With DFT (r2SCAN), we obtain for Ag₂Sr₂Ge (C2/c) a bulk modulus of 46 GPa.